{"formula": "monoclinic V3Mn5Si16", "sg": "C2/m, #12", "case": "(10-2) facet", "xc": "r2SCAN", "work function φ [eV]": 4.2}
{"formula": "tetragonal ZrP2 (zirconium diphosphide)", "sg": "I4/mcm, #140", "case": "(112) facet", "xc": "r2SCAN", "work function φ [eV]": 4.4}
{"formula": "tetragonal MnGaGe", "sg": "P4/nmm, #129", "case": "(112) facet", "xc": "r2SCAN", "work function φ [eV]": 4.3}
{"formula": "hexagonal Sc2Re3Os", "sg": "P63/mmc, #194", "case": "(10-10) facet", "xc": "r2SCAN", "work function φ [eV]": 3.7}
{"formula": "monoclinic Ge3Se4", "sg": "C2/m, #12", "case": "(20-1) facet", "xc": "r2SCAN", "work function φ [eV]": 5.0}
{"formula": "cubic Ru2TaIn", "sg": "Fm-3m, #225", "case": "(110) facet", "xc": "r2SCAN", "work function φ [eV]": 4.5}
{"formula": "Hf7Nb2C8As2", "sg": "P-3m1", "case": "(0001) surface", "xc": "r2SCAN+rVV10", "work function φ [eV]": 5.5}
{"formula": "LaNi5", "sg": "P6/mmm", "case": "(30-31) surface", "xc": "LDA", "work function φ [eV]": 4.2, "lab value": "LaNi5 (phase not stated): work function = 3.47 eV (1200 to 1450 K, thermionic, at maximum emission current, thermionic emission)"}
{"formula": "KLu2Sc3Ir4Au2", "sg": "P4/mmm", "case": "(001) surface", "xc": "r2SCAN", "work function φ [eV]": 2.4}
{"formula": "tetragonal CaPdAl6", "sg": "P4/mmm, #123", "case": "(102) facet", "xc": "r2SCAN", "work function φ [eV]": 4.3}
{"formula": "rhombohedral Ni3Ga4", "sg": "R-3m, #166", "case": "(01-15) facet, no spin", "xc": "r2SCAN", "work function φ [eV]": 4.5}
{"formula": "LuFe2P2", "sg": "I4/mmm", "case": "(116) surface, no spin", "xc": "r2SCAN", "work function φ [eV]": 3.8}